Simulation summary

1. slab model of the tetragonal HfO2 (101) surface (P42/nmc, free-standing, 6 cation layers), indexed on a 3.6 × 3.6 × 5.2 Å cell, bare, doped with 1 Al for Hf and 1 F for O per 45 Å² cell, dopants in the second cation layer: r²SCAN on r²SCAN+rVV10 geometries (remark: not checked against measurements; the doped film is only metastable) solution energy (taking up corundum and HF and giving off monoclinic HfO2 and H2O) -0.321 eV per Al, change on doping in the vacuum-level step (face near the dopants minus far face) -0.60 eV
2. m-ZrO2 (-111) slab in vacuum (P21/c, 6 cation layers), bare, doped with 2 Al for Zr and 1 O vacancy per 44 Å² cell, dopants in the middle layers: PBEsol on r²SCAN+rVV10 geometries (remark: not checked against measurements; the doped film is only metastable) solution energy (taking up corundum and giving off monoclinic ZrO2) 1.445 eV per Al, magnitude of the change on doping in the vacuum-level step 0.05 eV